compound, method, result
interface between TiGe₂ and CdS (000-1), DFT (r2SCAN), interface energy 0.275 J/m²
hexagonal perovskite Nb₄Ba₅O₁₅, DFT (r2SCAN), net moment 0.0 μB/atom